GGA-PBE predicts that Li2ZrTeO6 [R3] (-0.8% biaxial strain in the (0001) plane) has a static dielectric constant of 21.6. GGA-PBEsol predicts that Mg₂ZnO₃ [I4/mmm, #139] (-0.8% biaxial strain in the (001) plane) has a static dielectric constant of 13.3.